First-principles data

We ran PBEsol on ScCoAl4Si (space group P4/mmm) and found that its electrical resistivity at 300 K is 12.8 μΩ-cm. When NiCuAl2Si2 (space group P-4m2, #115) is calculated with r2SCAN, the electrical resistivity at 300 K is 5.4 μΩ-cm. When AuCu3-type ScIn3 (space group Pm-3m, #221) is calculated with r2SCAN, the electrical resistivity at 300 K is 15.2 μΩ-cm. We ran r2SCAN on Rb2Na5CaH4 (space group P4/mmm, #123) and found that its electrical resistivity at 300 K is 16.8 μΩ-cm.